r2SCAN run on lithium niobium oxide LiNb2O5 (No. 63) finished: formation energy per atom = -2.8 eV atom⁻¹
r²SCAN+rVV10 run on iridium tungsten telluride Ir2WTe6 (No. 2) finished: formation energy per atom = -0.2 eV atom⁻¹
r²SCAN+U run on scandium titanium oxide ScTi3O6 (No. 12) finished: formation energy per atom = -3.3 eV atom⁻¹
r²SCAN+rVV10 run on gallium oxide GaO (No. 58) finished: formation energy per atom = -1.8 eV atom⁻¹
r2SCAN run on iron cobalt germanide FeCoGe2 (No. 162) finished: formation energy per atom = 0.0 eV atom⁻¹
r2SCAN run on YGaO2 (P3m1) finished: formation energy per atom = -2.8 eV atom⁻¹
r2SCAN run on barium zinc molybdenum oxide Ba2ZnMoO6 (No. 26) finished: formation energy per atom = -2.4 eV atom⁻¹
r²SCAN+rVV10 run on B8Ba4O24TiZr3 (No. 167) finished: formation energy per atom = -3.2 eV atom⁻¹